DFT results

RPBE//rev-vdW-DF2 gives the reaction O3* → O2* + O* on Ir(111) precovered with 1.2 (MeCp) per nm² (1.61 nm² cell) (remark: not checked against measurements; an adsorbed state may be short-lived; it may split as it lands) a reaction energy for separately adsorbed reactants and products of -1.97 eV.
r²SCAN predicts that polar orthorhombic (Pca21) HfO2 with Ti on 6.25% of the cation sites (stress-free, one quasi-random Hf30Ti2O64 cell, uniform polarization reversal with the polar and spacer layers swapping roles) (remark: not checked against measurements) has a polarization switching barrier of 43.5 meV per formula unit, a reaction energy of polarization switching, E_final − E_initial, without dopant rearrangement of 0.0 meV per formula unit and a spontaneous polarization Ps (half the switched charge along c) of 51.3 μC/cm2.
r2SCAN+rVV10 with HSE06 band edges predicts that a H interstitial defect (H_i) in trigonal tellurium (remark: a charge may not be stable; a further charge may be stable; this method missed its lab check) has a most positive thermodynamically stable charge state of 1 e and a lower end of the stable charge-state range of -1 e.
HSE06 gives a S–Cl defect pair (S_Si–Cl_i) in diamond cubic elemental silicon (charge 0, spin 1/2, about Cs symmetry, nucleus: Si with 3 Si at 2.30 to 2.31 Å, with the most spin) a Voronoi atomic spin population ρ of 0.439 electrons, a net s-electron spin within the atom's projector augmented-wave sphere of 0.013 electrons and a net p-electron spin within the atom's projector augmented-wave sphere of 0.162 electrons.
HSE06 gives Ta on Hf's site in monoclinic HfO2 in P21/c (charge +1) a dNN(Ta–O) of 1.94 Å, a Ta–O stretching force constant for the nearest O atom of 11.0 eV/Å², a d(Ta–O) for the 2nd closest O atom of 1.97 Å, a radial Ta–O force constant kr (2nd closest neighbouring O atom) of 7.9 eV/Å², a 3rd to 5th shortest Ta–O interatomic distance of 2.06 Å and a Ta–O bond-stretching force constant k (3rd–5th closest O atoms) of 5.1 eV/Å².
r2SCAN-D4//ωB97X-D3(BJ) predicts that the gas-phase ion-pair formation e⁻ + SnMe3(SiMe3) → SnMe2(SiMe3)⁺ + CH3⁻ + e⁻ (remark: not checked against measurements) has a reaction threshold energy from thermochemistry at 0 K of 8.76 eV.
r²SCAN gives elemental rhodium (Rh) in Fm-3m, #225 (compressive loading in the [111] direction, uniaxial stress state) (remark: run without spin, though a magnetic state lies lower at the highest stress; past the first instability in r2SCAN) a true compressive stress at 17% compression of 69.6 GPa and a true compressive stress at 18% compression of 54.0 GPa.
r2SCAN+rVV10 + harmonic transition-state theory on rescaled rev-vdW-DF2 geometries and vibrations predicts that inward diffusion of N at the Ru(0001) surface (1.7 N atoms/nm², from its most stable site on the surface to that up to 2.15 Å deep) has a log10 k (k in s⁻¹) at 200 °C of -17.9, a log10 k (k in s⁻¹) at 300 °C of -12.5 and a log10 k (k in s⁻¹) at 400 °C of -8.7.
r2SCAN molecular dynamics predicts that one impact of a neutral 15 eV He atom on bare W(100) (incident along the normal, on a line that passes 0.35 Å from W 1.5 Å below the top and 1.87 Å from W 3.1 Å below the top, slab at 0 K, depths below the host's highest atom, negative above it) (remark: one trajectory, not a mean) has a slab kinetic energy at 0.5 fs of 0.00 eV, a slab kinetic energy at 2.9 fs of 0.00 eV, a slab kinetic energy at 5.4 fs of 0.00 eV, a slab kinetic energy at 7.9 fs of 0.00 eV, a slab kinetic energy at 10.6 fs of 0.01 eV and a slab kinetic energy at 14.2 fs of 0.22 eV.
PBE0-D3(BJ) predicts that the gas-phase reaction Li(thd) → Li + thd (thd: 2,2,6,6-tetramethyl-3,5-heptanedionato) has a Li-O bond length to the leaving ligand in the reactant of 1.765 Å, a sum of Wiberg-Mayer bond orders to the leaving ligand of 0.26, a Bader charge of the leaving ligand in the reactant of -0.91 e and a De (frozen fragment geometries) of 521 kJ mol⁻¹.
RPBE on rescaled rev-vdW-DF2 geometries predicts that substitutional Ta at the Ni site 3.8 Å below the Si-terminated NiSi2(111) surface (remark: the same calculation in rev-vdW-DF2 missed its lab check on pure metals; a whole plane shifted sideways, so it may depend on the slab's size) has a substitution energy ΔE_sub (Ta source: solid Ta, Ni sink: bulk ferromagnetic Ni) of 2.51 eV.
LAK on r2SCAN geometries predicts that a Zn atom (neighbours O at 1.91, 1.98 and 2.05 Å; nearest metal Zn at 2.81 Å; 2.03 Å from the defect) with the most spin in its sphere at an O vacancy holding one H (charge 0; as H on metal; the missing O was bonded to 5 Zn; nearest metals Zn at 2.0 Å, Zn at 2.2 Å, Zn at 2.2 Å, Zn at 2.4 Å and Zn at 2.4 Å) in amorphous Ga-Zn mixed oxide with a molar Ga-to-Zn ratio of 1:5 (remark: a learned potential made the glass; it may ionize in a larger cell; this form is never the stable one in HSE06) has a s-channel spin population in the atom's projector augmented-wave sphere of 0.077 electrons, an α minus β p-electron population in the atom's PAW sphere of 0.060 electrons and an atomic d spin population ρd within the PAW radius of 0.004 electrons.
a mean-field microkinetic model on optB88-vdW//rev-vdW-DF2 (worse than guessing on published processes) predicts that thermal ALD of MoSi2 on Si-terminated tetragonal MoSi2(112) from Mo(CO)6, then SiH2I2 (doses: 10 Pa for 2 s then 100 Pa for 10 s, with 5 s purges) (remark: this model missed its lab check; the model has no sink for the precursor's carbon, so any that stays limits growth; saturation is unsure, as dense layers rebuild the surface; no growth of MoSi2; that may be false, as this functional puts deposition too far uphill) has a net areal density of Mo atoms added per cycle at 100 °C of 0.00 atoms/nm², a net areal density of Si atoms added per cycle at 100 °C of 0.00 atoms/nm², a net areal density of Mo atoms added per cycle at 300 °C of 0.017 atoms/nm², a net areal density of Si atoms added per cycle at 300 °C of 0.035 atoms/nm², a net areal density of Mo atoms added per cycle at 400 °C of 0.025 atoms/nm² and a net areal density of Si atoms added per cycle at 400 °C of 0.051 atoms/nm².
r2SCAN+rVV10 gives wz-Al0.67Sc0.33N:Zn,Hf with 2.08% Zn and 2.08% Hf as percentages of all cation sites (0 GPa, Al30Sc16HfZnN48 quasirandom supercell, single configuration, one polar domain) (remark: not checked against measurements) an elastic modulus C11 of 306 GPa, an elastic modulus C12 of 152 GPa, an elastic modulus C13 of 134 GPa, an elastic modulus C33 of 202 GPa and an elastic modulus C44 of 101 GPa.
rev-vdW-DF2 predicts that the band of the Si-O stretch of OH bonded to Si (mixed with the motion of the slab's own bonds; the higher in wavenumber of 2 such; one mode per cell) at the reacting site before the step O-H* + O-HfCl3* → (O)2HfCl2* + HCl (earlier: HfCl4 binds at O-H and loses Cl as HCl) on amorphous SiO2 with a surface OH density of 4.1 nm⁻² (1.5 nm² surface cell) (remark: such values missed their lab check in r2SCAN+rVV10; one small patch, and a learned potential made the glass) has a harmonic vibrational frequency of 1030 cm⁻¹.
PBEsol on rescaled r2SCAN geometries gives a free-standing 0.61 nm thick (100) film of Al3Sc in Pm-3m (3 atomic layers, both faces Al-terminated, 300 K, current along [011]) (remark: not checked against measurements) a ballistic conductance per width G/W at -0.2 eV relative to the Fermi level of 8.12 G₀/nm, a ballistic conductance per width G/W at -0.1 eV relative to the Fermi level of 7.28 G₀/nm, a ballistic conductance per width G/W at +0.1 eV relative to the Fermi level of 4.03 G₀/nm and a ballistic conductance per width G/W at +0.2 eV relative to the Fermi level of 3.73 G₀/nm.
transition-state theory with Eckart tunneling on ωB97M-V//ωB97X-D3(BJ) gives the gas-phase silylation CuCl + Si2Cl6 → Cu(SiCl3) + SiCl4 (remark: not checked against measurements; overstated, as the saddle lies below the reactants) a log10 of the per-collision reaction probability at 100 °C in the high-pressure limit of -4.9, a log10 of the per-collision reaction probability at 200 °C in the high-pressure limit of -4.9, a log10 of the per-collision reaction probability at 300 °C in the high-pressure limit of -4.8 and a log10 of the per-collision reaction probability at 400 °C in the high-pressure limit of -4.7.
ωB97M-V//ωB97X-D3(BJ) gives the gas-phase dissociation As(SiH3)⁺ (rearranged) → As⁺ + SiH3 (remark: not checked against measurements; an atom's spin-orbit lowering may be too small) a dissociation energy at 0 K of 3.87 eV.
rev-vdW-DF2 predicts that the CH3CC* ⟶ CH2CC* + H* dissociation on the mixed Ru/Si-terminated (110) facet of RuSi (CsCl type) has a stretched C-H bond length in the TS geometry (bond breaking) of 1.63 Å, a magnitude of the imaginary vibrational wavenumber at the saddle point, slab kept rigid of 1083 cm⁻¹, a total net Bader charge of the adsorbed species in the TS geometry of -1.14 e and a zero-point energy correction to the forward activation energy of -0.18 eV.
r2SCAN+rVV10 gives a Si3≡C• dangling bond near the SiO2/4H-SiC(1-100) interface (0.2 Å into the 4H-SiC from interface 1, total charge 0, reaction: C• + H2 → C-H + H) (remark: one path at one site in one model; the same calculation in HSE06 missed its lab check) an energy barrier from the initial state to the transition state of 0.50 eV, a backward barrier of 0.40 eV and a reaction energy, ΔE of 0.09 eV.
scalar-relativistic MP2 gives an isolated pair of neutral He and I atoms (lowest electronic state found, classical scattering by the repulsive part of the potential, by centre-of-mass energy) (remark: not checked against measurements) an elastic momentum-transfer cross section Qm at 100 eV of 1.90 Å², an elastic momentum-transfer cross section Qm at 300 eV of 0.956 Å², an elastic momentum-transfer cross section Qm at 1000 eV of 0.378 Å² and an elastic momentum-transfer cross section Qm at 3000 eV of 0.141 Å².
LAK on r2SCAN geometries gives a Zn atom (bonded to 5 O; 3.97 Å from the defect) at interstitial H (charge -1; as a hydroxyl; nearest metals Ga at 2.5 Å, Ga at 2.6 Å, Ga at 2.6 Å, Ga at 2.6 Å and In at 2.6 Å) in amorphous In-Ga-Zn oxide (In:Ga:Zn = 1:2:1) (remark: such values missed their lab check; a learned potential made the glass; metals trap two of the electrons, and in HSE06 such forms are almost never as stable as charge +1) a C_Q(⁶⁷Zn) of 22.0 MHz.
r2SCAN+rVV10 predicts that P21/c Hf0.5Zr0.5O2 with 6.25% of the cations replaced by Si (epitaxially strained to the (111) plane of the polar phase at +3% biaxial strain, in its own lowest-energy orientation, single Hf15Zr15Si2O64 SQS) has a mean Bader charge on Si atoms of 3.28 e, a mean Bader charge on Hf atoms of 2.72 e, a mean Bader charge on Zr atoms of 2.68 e and a mean Bader charge on O atoms of -1.37 e.
PBE0-D3(BJ)//ωB97X-D3(BJ) predicts that the gas-phase dissociative ionization e⁻ + SnMe3(NHtBu) → SnMe2(NHtBu)⁺ + CH3 + 2 e⁻ (remark: not checked against measurements) has a reaction threshold energy from thermochemistry at 0 K of 8.68 eV.